First-principles data

Compound, Functional, Hf-O bond length to the leaving ligand in the reactant [Å], Total Mayer-Wiberg bond order to the leaving ligand, Relaxed force constant of the bond that breaks [N/m], QTAIM charge of the leaving ligand in the reactant [e], Electronic bond dissociation energy without fragment relaxation [kJ/mol]
the gas-phase reaction HfF3(OH) → HfF3 + OH, PBE0-D3(BJ), 1.889, 1.07, 473, -0.65, 569
gas-phase reaction HfF(OH)3 → HfF(OH)2 + OH, PBE0-D3(BJ), 1.916, 1.01, 329, -0.67, 562
gas-phase reaction Hf(OMe)3(OiPr) → Hf(OMe)3 + OiPr, PBE0-D3(BJ), 1.916, 0.97, 389, -0.67, 511
gas-phase reaction Hf(SiH3)(OMe)3 → Hf(SiH3)(OMe)2 + OMe, PBE0-D3(BJ), 1.901, 1.04, 425, -0.65, 535
gas-phase reaction HfCp2(OiPr)2 → HfCp2(OiPr) + OiPr, PBE0-D3(BJ), 1.950, 0.94, 272, -0.67, 470
gas-phase reaction Hf(NMe2)3(OH) → Hf(NMe2)3 + OH, PBE0-D3(BJ), 1.945, 0.96, 287, -0.70, 562
the gas-phase reaction Hf(MeCp)(OtBu)3 → Hf(MeCp)(OtBu)2 + OtBu, PBE0-D3(BJ), 1.934, 0.95, 302, -0.67, 507
gas-phase reaction Hf(OMe)4(OMe2) → Hf(OMe)4 + Me2O, PBE0-D3(BJ), 2.390, 0.23, 54, 0.03, 85
the gas-phase reaction Hf(NMe2)2(OH)2 → Hf(NMe2)2(OH) + OH, PBE0-D3(BJ), 1.936, 0.99, 316, -0.69, 565
gas-phase reaction Hf(NMe2)(OiPr)3 → Hf(NMe2)(OiPr)2 + OiPr, PBE0-D3(BJ), 1.929, 0.96, 341, -0.67, 518
the gas-phase reaction Hf(OH)3 → Hf(OH)2 + OH, PBE0-D3(BJ), 1.916, 1.03, 347, -0.71, 545
gas-phase reaction Hf(NMe2)3(OEt) → Hf(NMe2)3 + OEt, PBE0-D3(BJ), 1.931, 0.96, 353, -0.68, 517
gas-phase reaction HfCp(OH)3 → HfCp(OH)2 + OH, PBE0-D3(BJ), 1.937, 0.99, 283, -0.68, 541